According to HSE06, FrLiAl4Sb2Te4 (I-4m2) has a calculated band gap E_g of 1.73 eV.
According to r2SCAN, BaO (P63/mmc) has a calculated band gap E_g of 2.92 eV. When BaO (rocksalt, Fm-3m) is measured, the band gap is 4.0 eV.
According to HSEsol, Ag16Mg7PdSi8Se32 (P1) has a calculated band gap E_g of 0.72 eV.
According to HSE06, KPrPd6O8 (Pm-3) (remark: 4f levels left out) has a calculated band gap E_g of 0.39 eV.